Computed values

Task: estimate the PBEsol (partly with r2SCAN force constants) + T-matrix and Boltzmann transport result for the point defect O_C in 4H-SiC (4H polytype, hexagonal (h) C site, charge +1, 1 unpaired electron, no free-carrier scattering, 1e20 defects/cm³, averaged over directions) (remark: the same calculation in r2SCAN missed its lab check on dopants that give free carriers; the defect's scattering is probably a little low; leaves out scattering by the defect's spin or reorientation; from a small supercell, whose images affect the defect strongly).
Answer: lattice thermal conductivity at 300 K (free paths limited by boundaries to 20 nm) 24.3 W/(m K), lattice thermal conductivity at 300 K (free paths limited by boundaries to 100 nm) 50.0 W/(m K) and lattice thermal conductivity at 300 K (free paths limited by boundaries to 1000 nm) 88.0 W/(m K)

Q: What does HSE06 (partly with r2SCAN force constants) + T-matrix and Boltzmann transport give for the point defect Si_Al in alpha-Al2O3 (R-3c, no. 167) (charge -1, no free-carrier scattering, 1e20 defects/cm³, averaged over directions) (remark: the same calculation in r2SCAN missed its lab check on dopants that give free carriers; the defect's scattering is probably a little low)?
A: The lattice thermal conductivity at 300 K (with only the defect's force-constant change) is 27.1 W/(m K).

Q: What does r2SCAN + T-matrix and Boltzmann transport give for a vacancy on O's site in monoclinic HfO2 (P21/c) (fourfold O site, neutral, 1e20 defects/cm³, averaged over directions) (remark: this method missed its lab check; the host's anharmonic force constants fit less well than usual; a lower structure may have been missed; this charge state may not be the stable one)?
A: The lattice thermal conductivity at 300 K (free paths limited by boundaries to 20 nm) is 5.18 W/(m K), the lattice thermal conductivity at 300 K (free paths limited by boundaries to 100 nm) is 7.99 W/(m K) and the lattice thermal conductivity at 300 K (free paths limited by boundaries to 1000 nm) is 11.0 W/(m K).

Q: What does PBEsol (partly with r2SCAN force constants) + T-matrix and Boltzmann transport give for the point defect Sn_B in zincblende BP (charge +1, no free-carrier scattering, 1e20 defects/cm³) (remark: the same calculation in r2SCAN missed its lab check on dopants that give free carriers; from a small supercell, whose images affect the defect strongly)?
A: The lattice thermal conductivity at 300 K (with only the defect's mass change) is 139 W/(m K) and the lattice thermal conductivity at 300 K (with only the defect's force-constant change) is 274 W/(m K).